Calculated properties

crystal; symmetry; theory; result
Ba4Zn2Ta2O11 (barium zinc tantalum oxide); I4/mmm; r2SCAN; "theoretical density 7.46 g cm⁻³; ΔE vs. competing phases 35 meV per atom; cohesive energy Ec 5.96 eV atom⁻¹"
intermetallic Mn5Au3Ga; Amm2; r2SCAN; net spin moment 0.00 μB per atom
GdBO3; Pm-3m; r2SCAN; computed direct gap Eg^dir 2.94 eV
intermetallic Hf2MnIr; P4/mmm; r2SCAN; net spin moment 0.00 μB per atom
AlGeTe; P-3m1; r2SCAN+rVV10; volume per atom 28.1 Å^3/atom
Li2FeTe2; Ibam; r2SCAN+rVV10; "largest local moment 3.26 μ_B; μ_0M_s 0.00 T; energy of the lowest non-ferromagnetic order relative to the ferromagnetic state -54.1 meV per magnetic atom"
MnF3 (manganese fluoride); C2/c; r2SCAN+U fit to orders, Monte Carlo; Curie temperature TC by total-energy mapping 141 K
RbYMg2Se4 (rubidium yttrium magnesium selenide); R-3m; r2SCAN+rVV10; volume per atom 28.3 Å^3/atom
CsSb2BSe5; P-1; r2SCAN+rVV10; computed band gap 0.08 eV
Au2IBr; Cmme; r2SCAN+rVV10; volume per atom 29.6 Å^3/atom
BeCN2; I-4m2; r2SCAN; "theoretical density 2.15 g cm⁻³; ΔE vs. competing phases 57 meV per atom; cohesive energy Ec 5.78 eV atom⁻¹"
TaNSe; P213; r2SCANh; "computed direct gap Eg^dir 2.71 eV; theoretical density 10.01 g cm⁻³; ΔE vs. competing phases 122 meV per atom"
CsBaBiWO6; F-43m; r2SCAN; volume per atom 15.8 Å^3/atom
Lu3SnN (lutetium tin nitride); Pm-3m; r2SCAN; net spin moment 0.00 μB per atom
Cs2CuHg2O4 (cesium copper mercury oxide); P2/m; r2SCAN+rVV10; computed direct gap Eg^dir 1.34 eV
Cs2Se3; Cmc21; HSE06; computed band gap 1.69 eV